Calculations on MnMoVW (P4/nmm) with GGA-PBEsol yield a DOS near EF (about ±0.4 eV) of 0.619 states/eV per atom and a relative energy E_rel (reference: F4̄3m ordering) of 2.668 meV per atom.

Calculations on C₆TiZr₅ (C2/m) with r²SCAN yield a DOS near EF (about ±0.4 eV) of 0.140 states/eV per atom.

With r²SCAN, we obtain for Co₂GeMoSi₂Ti₃ (Pm) a DOS near EF (about ±0.4 eV) of 0.535 states/eV per atom.

With r²SCAN, we obtain for BaIrAlO6 (P312) a DOS near EF (about ±0.4 eV) of 0.566 states/eV per atom.